{"formula": "H₃PO₄ attack on a Si(OSiH₃)₃-OH cluster representing SiO₂ with Si–O bond rupture in aqueous medium", "case": "1 M etchant, 3 more waters treated explicitly, associative channel", "xc": "r²SCAN-D4/SMD//B3LYP-D4", "remark": "this method missed its lab check", "complexation free energy at 25 °C (reactant complex minus separated reactants) [kJ mol⁻¹]": 13.7, "ΔG of TS1 for Si-O bond formation at 25 °C with respect to the separate reactants [kJ mol⁻¹]": 53.0, "relative free energy ΔG of the adduct IM1 at 25 °C (separated reactants taken as zero) [kJ mol⁻¹]": 46.5, "relative Gibbs energy of TS2 (hydrogen transfer, 25 °C, separated reactants as zero) [kJ mol⁻¹]": 60.1, "Gibbs energy ΔG of the 2nd intermediate (addition complex) relative to the infinitely separated reactants at 25 °C [kJ mol⁻¹]": 54.3, "Gibbs free energy of TS3 (Si-O bond cleavage) relative to the separated reactants at 25 °C [kJ mol⁻¹]": 58.3}
{"formula": "PCl₃ adsorbed on H-terminated Si(111), with one H on each top Si atom", "case": "molecularly adsorbed at 0.87 per nm²", "xc": "HSE06-D3//r²SCAN+rVV10", "remark": "not checked against measurements", "adsorption energy E_ads (negative = exothermic) [eV]": -0.50}
{"formula": "amorphous Ga-Zn mixed oxide with a molar Ga-to-Zn ratio of 1:2", "case": "O atom (neighbours Zn at 1.90 Å (which has 4 O), Zn at 1.91 Å (3 O), Zn at 1.93 Å (4 O); 2.94 Å from the defect) at an O vacancy holding two H (charge 0; as two H on metals; the missing O was bonded to 1 Ga and 3 Zn; nearest metals Zn at 1.6 Å, Ga at 1.9 Å, Zn at 1.9 Å, Zn at 3.0 Å and Zn at 3.2 Å)", "xc": "r2SCAN meta-GGA", "remark": "not checked against measurements; a learned potential made the glass; with the core hole its sign may differ", "initial-state O 1s core-level binding energy shift relative to the O average in the defect-free film [eV]": -0.91, "defect-induced initial-state shift in the O 1s binding energy of the same atom [eV]": -0.56}
{"formula": "the gas-phase dissociative electron attachment e⁻ + InF3(thf) → InF2(thf) + F⁻", "case": "thf: tetrahydrofuran", "xc": "r²SCAN-D4//ωB97X-D3(BJ)", "remark": "not checked against measurements", "thermochemical onset at 0 K [eV]": 1.36}